Computed values

DD-RSH-CAM run on trigonal YOF, Pd substituting for Y finished: ZPL for capture of a valence-band hole (initial charge state -2) = 5.06 eV, Franck–Condon shift for hole capture at charge -2 = 1.92 eV, average vibrational quantum for hole capture by a center of charge -2 = 55 meV, lower limit on the Huang–Rhys factor for hole capture by a center of charge -2 = 34.7, classical hole capture barrier from the configuration coordinate diagram (initial charge -2) = 1.29 eV, luminescence peak if a centre of charge -2 captures a hole radiatively = 3.14 eV
r2SCAN with HSE06 band edges run on ordered In0.25Al0.75P (space group P-43m), Ti substituting for In, an ordered alloy (remark: this method missed its lab check on levels) finished: ZPL for capture of a valence-band hole (initial charge state 0) = 1.23 eV, Franck–Condon shift for hole capture at charge 0 = 0.18 eV, average vibrational quantum for hole capture by a center of charge 0 = 44 meV, lower limit on the Huang–Rhys factor for hole capture by a center of charge 0 = 4.0, classical hole capture barrier from the configuration coordinate diagram (initial charge 0) = 1.56 eV, full width at half maximum of the emission band at 300 K for hole capture at charge 0 = 0.25 eV
r2SCAN+rVV10 with HSE06 band edges run on ordered Mg0.75Cd0.25Te (space group P-43m), Ti substituting for Mg, an ordered alloy (remark: this method missed its lab check on levels) finished: zero-phonon line energy E_ZPL for capture of an electron by the defect with charge +1 = 1.44 eV, relaxation energy for electron capture in charge state +1 = 0.25 eV, average phonon energy for electron capture in charge state +1 = 24 meV, lower bound to the Huang-Rhys S factor for electron capture at a centre in charge state +1 = 10.8, classical ΔEb for nonradiative electron capture at charge +1 = 1.39 eV, PL FWHM (300 K, electron capture, initial charge +1) = 0.28 eV
HSE run on zinc-blende BP, Pt interstitial (remark: a lower state may be missing; this method missed its lab check on levels) finished: zero-phonon line energy E_ZPL for capture of an electron by the defect with charge +1 = 1.58 eV
r2SCAN with HSE06 band edges run on YAG (Y3Al5O12), Cr substituting for Y (remark: this method missed its lab check on levels) finished: ZPL for capture of a valence-band hole (initial charge state -1) = 4.26 eV, Franck–Condon shift for hole capture at charge -1 = 1.46 eV, average vibrational quantum for hole capture by a center of charge -1 = 48 meV, lower limit on the Huang–Rhys factor for hole capture by a center of charge -1 = 30.3, classical hole capture barrier from the configuration coordinate diagram (initial charge -1) = 1.35 eV, full width at half maximum of the emission band at 300 K for hole capture at charge -1 = 0.73 eV
r2SCAN with HSE06 band edges run on tetragonal MgF2, Se substituting for F (remark: this method missed its lab check on levels) finished: ZPL for capture of a valence-band hole (initial charge state -1) = 5.85 eV, Franck–Condon shift for hole capture at charge -1 = 2.02 eV, average vibrational quantum for hole capture by a center of charge -1 = 45 meV, lower limit on the Huang–Rhys factor for hole capture by a center of charge -1 = 44.8, classical hole capture barrier from the configuration coordinate diagram (initial charge -1) = 1.83 eV, full width at half maximum of the emission band at 300 K for hole capture at charge -1 = 0.85 eV
HSE run on CuAu-ordered GaAlAs2 (space group P-4m2), K on Ga's site, an ordered alloy (remark: a charge may not be stable) finished: zero-phonon line energy E_ZPL for capture of an electron by the defect with charge -1 = 0.93 eV, relaxation energy for electron capture in charge state -1 = 0.25 eV, average phonon energy for electron capture in charge state -1 = 21 meV, classical ΔEb for nonradiative electron capture at charge -1 = 0.46 eV, peak emission energy Eem for electron capture at charge -1 (if radiative) = 0.68 eV, PL FWHM (300 K, electron capture, initial charge -1) = 0.27 eV
HSE run on ordered In0.5Al0.5P (space group P-4m2), As substituting for Al finished: zero-phonon line energy E_ZPL for capture of an electron by the defect with charge +1 = 1.20 eV, relaxation energy for electron capture in charge state +1 = 0.22 eV, average phonon energy for electron capture in charge state +1 = 38 meV, lower bound to the Huang-Rhys S factor for electron capture at a centre in charge state +1 = 5.8, classical ΔEb for nonradiative electron capture at charge +1 = 1.11 eV, peak emission energy Eem for electron capture at charge +1 (if radiative) = 0.98 eV